Formula	Symmetry	Case	Theory	Remark	Result	measured
ordered CsNa0.5Li0.5Te	P-4m2	-	HSE06	-	computed minimum direct band gap 3.183 eV	-
chromium(III) chloride	R-3c	in the unit cell of MoCl3	HSE06	-	computed energy gap 2.91 eV	unstrained CrCl3 (phase not stated): band gap 3.0 eV (bulk)
RhCaSi	P4/nmm	-	r²SCAN	without LO-TO splitting	top zone-centre optical mode 354 cm^-1	-
SnGe	P-3m1	at 1 GPa	vdW-DF3-opt1	-	average volume per atom 27.9 Å^3/atom	-
AuAgPd2Sc2	Amm2	-	r²SCAN+SOC	-	heat of formation -0.76 eV/atom	-
ordered Zn1.5Cd0.5BiPN4	P1	-	SG4	-	average volume per atom 12.6 Å^3/atom	-
Zn3Mo	Pmm2	-	PET-OMAD-S (machine-learned potential)	-	bulk elastic modulus 136 GPa	-
ordered Ga0.5Al0.5As0.5Sb0.5	P3m1	-	PET-OMAD-S (machine-learned potential)	-	lowest q = 0 optical phonon frequency ν_opt (minus sign if imaginary) 51.76 cm^-1; mean phonon thermal conductivity κph at a temperature of 300 K 24.09 W/mK; κL (⊥ c, 300 K) 26.20 W/mK; lattice thermal conductivity in the c direction at room temperature 19.88 W/mK; average lattice thermal conductivity of the isotopically pure crystal at room temperature 24.53 W/mK	-
ordered Hf0.5Ti0.5SeTe	P3m1	-	LDA	-	DOS within ~0.2 eV of EF 0.360 states/eV per atom	-
indium monosulfide	R-3m	applied [11-20]–[0001] shear of +4.5%	LDA	-	lowest q = 0 optical phonon frequency ν_opt (minus sign if imaginary) 44.93 cm^-1	-
ordered Sc0.2In0.6Al0.2N	R3m	+3% strain applied along the [1-100] axis	GGA-PBEsol	-	lowest q = 0 optical phonon frequency ν_opt (minus sign if imaginary) 52.65 cm^-1	-
SiTeS	Ima2	-	LDA (VWN)	doubtful: it includes the strain energy of another functional's geometry	E_mix (ref. SiS2 and SiTe2, both Ibam) 30.74 meV/atom	-